[r2SCAN] barium hafnium tungsten oxide (BaHfWO₆) (space group P1̄): cell volume per atom = 16.2 Å³/atom